CsHgGaS₃ (space group C2/c), temperature: 300; r²SCAN+rVV10; lattice thermal conductivity along c at 300 K by the Boltzmann equation in r2SCAN 0.39 W/(m K)